{"compound": "NiSiW", "system": "(001) slab, thickness ≈ 10 Å, indices referred to the ordered cell, Mo substituted for the outermost W", "method": "GGA-PBEsol", "DOS near EF (about ±0.2 eV) [states/eV per atom]": 0.627}